Calculated properties

At the PBEsol level, Co (P63/mmc) (in uniaxial strain normal to (10-10), lateral lattice held) (remark: not checked against measurements; in PBEsol an instability sets in before the peak) shows an ideal strength with lateral strains fixed at zero (first peak in true stress) of 38.7 GPa, an ε<sub>eng</sub> at peak tensile stress of 27 % and an ideal strength normalized by the longitudinal modulus of 0.093.

According to DD-PBE0 on HSE06 geometries, a F interstitial defect complexed with a B dopant on a Ga site in hexagonal gallium mononitride (charge 0, spin 1/2, about Cs symmetry, nucleus: F with 1 B at 1.38 Å, part of the defect, 2.0 Å from the atom with the most spin) has a ¹⁹F isotropic hyperfine interaction A<sub>iso</sub> of 982 MHz, an anisotropic ¹⁹F hyperfine constant b (A∥ = a + 2b) of 105 MHz and a ∫(ρ↑ − ρ↓) dV over the atom's Voronoi cell of 0.062 electrons.